Simulation summary

HSE06 on r2SCAN geometries run on amorphous InGaZnO₄ with a low mass density of 5.53 g cm⁻³, In atom (neighbours O at 2.06, 2.07, 2.12, 2.22, 2.37 and 2.42 Å; nearest metal Zn at 2.96 Å; 4.57 Å from the defect) at an O vacancy (charge +1; the missing O was bonded to 3 In and 1 Ga; nearest metals In at 1.7 Å, Ga at 2.0 Å, In at 2.5 Å, In at 2.5 Å and Zn at 3.3 Å) (remark: not checked against measurements; a learned potential made the glass; this method's Ga and In couplings were 30 to 70% too small in two measured radicals; the isotropic part lacks core polarization; this form is never the stable one in HSE06) finished: a_iso(¹¹⁵In) = 62.1 MHz, ¹¹⁵In HFCC (smallest-magnitude principal component) = 60.6 MHz, principal value of A(¹¹⁵In) with the second-largest magnitude = 61.1 MHz, principal hyperfine parameter Aii of ¹¹⁵In (largest in magnitude) = 64.7 MHz